Task: estimate the DFT-HSE06 result for Ta2Nb2AsP3 (Cm).
Answer: energy of mixing from Nb4AsP3 and Ta4AsP3 in the Cm structure -1.273 meV/atom